Mo in place of one Al atom in the top plane of the Al/Ni-terminated NiAl(110) surface by BEEF-vdW on rescaled rev-vdW-DF2 geometries (remark: the same calculation in rev-vdW-DF2 missed its lab check on pure metals) → reaction energy ΔE for host + Mo(s) → Mo-substituted host + Al(s) 2.38 eV, E<sub>segr</sub> from a like site at 4.2 Å depth to this site (negative if exothermic) 0.05 eV